Formula & Case & Functional & Remark & Dissociation energy into 2 separate interstitial F atoms 3.8 Å into amorphous SiO2 (positive if bound), Fermi level at the valence band maximum of amorphous InGaZnO4 [eV] \\
\hline
O-deficient site (V_O) with 2 F added, close to the a-SiO2/a-InGaZnO4 interface & 0.8 Å from interface 1 on the amorphous InGaZnO4 side & HSE06 hybrid DFT & one site in one model; a lower structure may be missing; includes a wider rearrangement of the stack; not checked against measurements & 6.01 \\